Simulation summary

We ran r2SCAN ΔSCF on r2SCAN+rVV10 geometries on an O atom (in O4Ru; bonded to Ru, and to C of the surface) of reacted RuO4 (turned into CH3O4Ru (with CH3 from the slab, on Si)) on amorphous SiO2 bearing 4.1 silicon-bound CH3 groups per square nanometer (coverage = 0.69/nm2) (remark: not checked against measurements; one small patch, and a learned potential made the glass; other products may be lower; less sure, as electrons probably drifted into a level that the hole pulls down) and found that its core-level O 1s binding-energy shift (relative to O bonded to Ru in gaseous RuO4) is -1.76 eV and its final-state (screening) part of the O 1s shift (relative to O bonded to Ru in gaseous RuO4) is -0.42 eV.

We ran HSE06 on r2SCAN+rVV10 geometries on a free-standing (011) slab of polar orthorhombic (Pca21) Hf0.5Zr0.5O2 with 6 cation layers ([001] polar axis, Hf and Zr on alternating atomic planes, adsorption of 3 H2O per face plus transfer of 1 H⁺ from the positive to the negative face in each 37 Å² cell) (remark: not checked against measurements; some molecules are loosely bound and turn easily; sensitive to the arrangement of H; the k-mesh can miss a band edge) and found that its ionisation energy (polarization's positive face) is 7.29 eV, its ionisation energy (polarization's negative face) is 7.52 eV, its electron affinity (polarization's positive face) is 1.41 eV, its electron affinity (polarization's negative face) is 1.64 eV and its computed band gap (counting any surface states) is 5.88 eV.

When Hf0.5Zr0.5O2 (Pca2₁) doped with Ce at 6.25% of the cation sublattice (ε_biax = +2%, (111) film, one Hf15Zr15Ce2O64 SQS, monodomain, axes: 1 long, 3 along P (P = 0 in fluorite)) is calculated with DFT-r2SCAN (remark: not checked against measurements), the elastic constant C11 is 262 GPa, the elastic constant C22 is 369 GPa, the elastic constant C33 is 367 GPa, the elastic constant C23 is 113 GPa, the elastic constant C13 is 68 GPa and the elastic constant C12 is 93 GPa.

We ran RPBE ΔSCF on r2SCAN+rVV10 geometries on a W atom (in F5W; bonded to 5 F, and to 2 W of the surface) of the adsorbed product of the step WF6 → WF5* + F* on clean W(110) (coverage = 0.88/nm2) (remark: not checked against measurements; the product may have lower forms; less sure for a transition metal in a compound) and found that its core-level W 4f7/2 binding-energy shift (relative to W bonded to 6 F in gaseous WF6, after adding the adsorbate-free surface's work function) is -7.77 eV.

When an inhibitor layer of imidazole (bound by imidazole → C3H3N2* + H*, opening a bond of the surface) on a-Si3N4 with 4.3 NH2/nm² and 4.3 NH/nm² (surface cell area 1.16 nm²) is calculated with ωB97M-V//r2SCAN+rVV10 (remark: r2SCAN+rVV10 missed its lab check on layers' densities and losses; one patch of a glass that a learned potential made; sensitive to the site; the slab has a lower form; this layer may not form), the reaction energy per added molecule (from 0 to 0.9 per nm²) is -1.43 eV.

We ran transition-state theory on PBE0-D3(BJ) with Lindemann falloff on the gas-phase reaction Al(N(CH3)2)2(MeCp) → AlH(N(CH3)2)2 + cyclo[C(CH2)CHCHCHCH] (remark: the same calculation in ωB97M-V missed its lab check on main-group rates; a bond opens before this saddle, over an unknown barrier) and found that its log10 of an upper bound on the rate constant in s⁻¹ (300 °C, in 100 Pa of N2) is -5.4.

We ran r2SCAN+rVV10 on rev-vdW-DF2 geometries on an ordered monolayer of the phosphonic acid C12H27O3P (R-PO(OH)2 → RPO3H* + H*, R = dodecyl, H* on a surface anion) on pristine (101) face of TiO2 in the anatase structure (remark: not checked against measurements; a small difference, which magnifies errors; at one density or more, protons moved, so the layer isn't quite the equation's product) and found that its reaction energy per added molecule (on going from 3.45 to 5.17 per nm², negative if favourable) is -2.5 eV.

We ran r2SCAN+rVV10 on a (001)-oriented polar orthorhombic ZrO2 film (space group Pca2_1) between two short-circuited RuAl(110) electrodes (8 cation layers thick, CsCl-type RuAl strained to match the film, single domain with abrupt interfaces, polarization relative to cubic fluorite, layers numbered along the polarization direction) (remark: not checked against measurements) and found that its density of states at the Fermi level in cation plane 1 is 0.055 per eV per cation, its density of states at the Fermi level in cation plane 2 is 0.0028 per eV per cation, its density of states at the Fermi level in cation plane 3 is 0.00022 per eV per cation, its density of states at the Fermi level in cation plane 4 is 1.6e-05 per eV per cation, its density of states at the Fermi level in cation plane 5 is 4e-05 per eV per cation and its density of states at the Fermi level in cation plane 6 is 0.00053 per eV per cation.

When a-In-Ga-Zn-O (In:Ga:Zn = 10:1:1) containing an H_i defect (sample #3, 177 atoms) is calculated with r2SCAN + transition-state theory (remark: a learned potential made the glass; the activation energy is too high, to judge by measurements), the log10 of the defect's diffusivity in cm²/s (charge +1, at 100 °C) is -17.5, the log10 of the defect's diffusivity in cm²/s (charge +1, at 200 °C) is -14.0, the log10 of the defect's diffusivity in cm²/s (charge +1, at 300 °C) is -11.8 and the log10 of the defect's diffusivity in cm²/s (charge +1, at 400 °C) is -10.3.

We ran LDA on r2SCAN+rVV10 geometries on a ferroelectric Pca2_1 Hf0.5Zr0.5O2(001) film sandwiched between Mo(110) electrodes under short-circuit conditions (8 cation planes thick, ordered alloy, bcc Mo strained to fit the film, abrupt single-domain model, polarization counted from cubic fluorite, with Nb in place of all the outermost cations and 1/2 O added for each outermost cation at its top interface) (remark: not checked against measurements) and found that its difference between the polarities in the two interfaces' mean electron barrier (polarized up minus down) is -0.10 eV and its energy difference between the polarities (polarized up minus down) is -0.69 J/m².

When BCl2* on Cu(111) is calculated with RPBE//rev-vdW-DF2 (remark: the same calculation in rev-vdW-DF2 missed its lab check), the formation energy (against HCl(g), BH3(g) and H2(g)) is -1.07 eV.

When the gas-phase reaction Zn(OEt)2 + H2O → Zn(OH)(OEt) + EtOH is calculated with transition-state theory on PBE0-D3(BJ) (remark: not checked against measurements; the saddle lies below the separated products; the reactants first form a complex; the barrier from the reactants' complex may be much higher), the log10 of the rate per molecule in s⁻¹ under 100 Pa of the co-reactant (200 °C) is 4.9, the log10 of the rate per molecule in s⁻¹ under 100 Pa of the co-reactant (300 °C) is 4.4 and the log10 of the rate per molecule in s⁻¹ under 100 Pa of the co-reactant (400 °C) is 4.1.